With PBEsol, we obtain for Rh$_{\mathrm{i}}^{0}$ in face-centered cubic Rh (27-atom supercell, elemental reference states) an E$_{form}$ of 8.46 eV.
With r2SCAN+SOC, we obtain for Rh$_{\mathrm{Pd}}^{0}$ in RhPd$_{2}$ (P-3m1) (27-atom host supercell, Pd-rich regime) (remark: doubtful: it includes the strain energy of another functional's geometry) an E$_{form}$ of -0.09 eV.
With PBEsol, we obtain for V$_{\mathrm{F}}^{0}$ in AlF$_{3}$ (Pm-3m) (32-atom host supercell, Al-rich regime) an E$_{form}$ of 2.10 eV.
Calculations on V$_{\mathrm{In}}^{0}$ in beta-InSe (32-atom host supercell, In-rich regime) with PBE (remark: doubtful: it includes the strain energy of another functional's geometry) yield an E$_{form}$ of 2.24 eV.
With MACE-MPA-0+D3(BJ) (machine-learned potential), we obtain for a neutral Ti vacancy in TiP2S6 (Fdd2) (36-atom cell, from the pure elements) an E$_{form}$ of 6.18 eV.
With PBE+D3(BJ), we obtain for a neutral S-on-Se antisite (site 1 of 5) in In8Se5S3 (Pm) (32-atom cell, from the pure elements) an E$_{form}$ of -0.24 eV.
With PBE, we obtain for neutral V_Ge in a sheet of GeBiSbTe4 (28-atom cell, from the pure elements) (remark: doubtful: it includes the strain energy of another functional's geometry) an E$_{form}$ of 1.52 eV.
Calculations on a neutral Si-on-Ge antisite in Sn2GeSi (R3m) (28-atom cell, from the pure elements) with PBE yield an E$_{form}$ of 0.23 eV.